{"compound": "hydroxylated m-HfO2(-111) with terminal and bridging OH coverages of 2.3 and 2.3 nm⁻²", "system": "I atom (in HfI3; bonded to Hf, and to Hf of the surface; accepting 2 H bonds from O; one of 2 alike) of the adsorbed product of the step O-H* + HfI4 → O-HfI3* + HI, θ = 0.76 nm⁻²", "method": "r²SCAN ΔSCF on r²SCAN+rVV10 geometries", "remark": "not checked against measurements; the product may have lower forms", "I 3d5/2 XPS chemical shift referenced to the I atom bonded to Hf in the free HfI4 molecule [eV]": -2.23, "initial-state contribution to the iodine 3d5/2 chemical shift from iodine bonded to hafnium in HfI4 vapour [eV]": -1.27, "final-state effect on the I 3d5/2 core-electron binding energy shift from I bonded to Hf in gaseous HfI4 [eV]": -0.96}
{"compound": "cubic Ta", "space_group": "Im-3m", "system": "Re at a substitutional site (ReTa)", "method": "LAK + defect scattering theory", "dρ_0/dc (c → 0) [μΩ cm per at.%]": 1.55}